Computed values

According to r2SCAN, the (01-11) surface of Co2Ga2Sn [P-3m1] (ending in Ga over Co) has a local magnetic moment of the topmost Co atoms of 1.39 Bohr magnetons.
According to r2SCAN, the (001) facet of Gd2BiO2 [#139] (terminated by half a plane of Bi over Gd) has a local magnetic moment of the topmost Gd atoms of 6.83 Bohr magnetons.
According to r²SCAN+U, the (20-1) facet of mawbyite (PbFe2(AsO4)2(OH)2) (terminated by half a plane of PbFe2 over 2 O) has a local magnetic moment of the topmost Fe atoms of 3.70 Bohr magnetons.
According to r²SCAN+rVV10, the (100) facet of CuSb2F12 [#2] (terminated by F over F) has a local magnetic moment of the topmost Cu atoms of 0.79 Bohr magnetons.
At the r2SCAN level, the (100) facet of TmCoSn [#62] (terminated by Tm over Co) (remark: 4f moments left out) shows a local magnetic moment of the topmost Co atoms of 1.52 Bohr magnetons.
At the r²SCAN+U+rVV10 level, the (11-20) surface of RbNiBr3 [P63/mmc] (ending in half a plane of RbNiBr over Br) shows a local magnetic moment of the topmost Ni atoms of 1.62 Bohr magnetons.
According to r²SCAN+U, the (100) facet of Ta2VO6 [#136] (terminated by 2 O over O) has a local magnetic moment of the topmost V atoms of 2.18 Bohr magnetons.
According to r2SCAN, the (11-1) facet of SrY2RhO6 [#14] (terminated by O over Y2O and O) has a local magnetic moment of the topmost Rh atoms of 0.48 Bohr magnetons.
According to r2SCAN, the (110) facet of Heusler Rh2MnGe (terminated by Rh2MnGe over Rh2MnGe) has a local magnetic moment of the topmost Rh atoms of 0.24 Bohr magnetons and a local magnetic moment of the topmost Mn atoms of 4.18 Bohr magnetons.
According to r2SCAN, the (101) surface of Ce2NiGa10 [I4/mmm] (ending in Ga over Ga, Ga, Ga and Ce) has a local magnetic moment of the topmost Ce atoms of 1.07 Bohr magnetons.
According to r²SCAN+U, the (001) facet of BaCoP2O7 [#2] (terminated by BaO over PO2) has a local magnetic moment of the topmost Co atoms of 2.57 Bohr magnetons.
According to r2SCAN, the (101) facet of Eu3Al2P4 [#15] (terminated by Al over P) has a local magnetic moment of the topmost Eu atoms of 6.85 Bohr magnetons.
At the r2SCAN level, the (10-11) surface of HoCo3Cu2 [P6/mmm] (ending in half a plane of Co over Cu) (remark: 4f moments left out) shows a local magnetic moment of the topmost Co atoms of 1.96 Bohr magnetons.
According to r2SCAN, the (10-12) facet of hexagonal MnSb (terminated by Sb over 2 Mn) has a local magnetic moment of the topmost Mn atoms of 4.19 Bohr magnetons.
At the r²SCAN+U level, the (10-14) facet of rhombohedral double perovskite La2NiMnO6 (terminated by 2 O over La2NiMnO2) shows a local magnetic moment of the topmost Mn atoms of 2.61 Bohr magnetons and a local magnetic moment of the topmost Ni atoms of 1.62 Bohr magnetons.
At the r2SCAN level, the (110) surface of L12 TiCo3 [Pm-3m] (ending in half a plane of Co over TiCo) shows a local magnetic moment of the topmost Co atoms of 1.82 Bohr magnetons and a local magnetic moment of the topmost Ti atoms of 0.75 Bohr magnetons.